| formula | symmetry | functional | energy change ΔE on giving off solid Gd [eV/atom] |
|---|---|---|---|
| GdPdPt2 | P4/mmm | r2SCAN | 3.43 |